MgAg₇Zn₅ in Imm2, #44
functional: DFT (r2SCAN)
interband ε2 (0.5 eV): 91
interband ε2 (0.75 eV): 36
interband ε2 (1 eV): 29
interband ε2 (1.25 eV): 26
interband ε2 (1.5 eV): 24
interband ε2 (2 eV): 20

V₆Mo₅As in Immm, #71
functional: DFT (r2SCAN)
interband ε2 (0.5 eV): 95
interband ε2 (0.75 eV): 81
interband ε2 (1 eV): 62
interband ε2 (1.25 eV): 50
interband ε2 (1.5 eV): 42
interband ε2 (2 eV): 33